BiLaOSeS (space group #129) by HSE06 with spin-orbit coupling => excess of the least direct gap over the band gap by HSE06 with spin-orbit coupling 0.00 eV, narrowing of HSE06's band gap by spin-orbit coupling 0.64 eV